Simulation summary

| formula | symmetry | system | method | remark | result | expt. |
|---|---|---|---|---|---|---|
| W2Mo2S7Se | Cm | +1.2% biaxial strain in the (100) plane | PET-OMat-S+D3(BJ) (machine-learned potential) | - | cell volume per atom 18.2 Å³ per atom | - |
| CaCdI4 | C2/m | - | PBE+D3(BJ) | doubtful | directionally averaged hole effective mass (harmonic mean) 0.673 mₑ | - |
| LiPd2Sn | Fm-3m | - | DFT (PBE) | - | near-Fermi-level density of states (DOS, window half-width ≈ 0.2 eV) 0.412 states/eV per atom; ⟨vF⟩ 8.450 10⁵ m/s; G_VRH 22.94 GPa; polycrystalline Young's modulus (Hill) 64.26 GPa; single-crystal elastic constant C11 114.6 GPa; single-crystal elastic constant C12 104.6 GPa | - |
| NaCl-type barium sulphide | - | - | DFT (r2SCAN) | - | E_f -2.43 eV per atom | formation enthalpy = -460.2 kJ/mol, or -2.385 eV/atom (298.15 K) |